DFT results

[DFT-HSE06] Mg2SiO4 in P-3m1, Pt substituting for Si, 1 in 6 (remark: doubtful: a label or description may not fit the structure that was computed): average distance from the dopant site to its 4 nearest neighbors = 2.006 angstrom
[DFT-r2SCAN] Cs3RhF6 in R-3, neutral V_Cs defect (site 1 of 2), 30 atoms per supercell, pure elements as reference: energy of formation = 3.9 eV
[DFT-PBEsol] ScPdAg in Cmcm: θ_D from elastic constants = 279.8 K
[PET-OMat-S (machine-learned potential)] Ba6IrPt2 in R-3, Ca substituting for Ba, 1 in 24: substitutional energy = 0.0 eV
[MACE-MPA-0 (machine-learned potential)] NiZn2Al6 in P31m, neutral Ni_Al defect (4-fold site), 27 atoms per supercell, pure elements as reference: energy of formation = -0.4 eV
[PBEsol0] Sr3V2AsO7 in Cm, close pair: calculated E_LUMO − E_HOMO = 2.011 eV
[TPSS] MoWO6 in P4mm (remark: doubtful: it includes the strain energy of another functional's geometry): excess enthalpy over a mechanical mixture of P4/nmm WO3 and P4/nmm MoO3 = 2.211 meV atom⁻¹
[DFT-r2SCAN] Ba2Pd4SbS7 in Cm, near pair (remark: doubtful: the reference from which the result counts may be unsound): energy change ΔE on forming the pair from isolated defects = -0.967 eV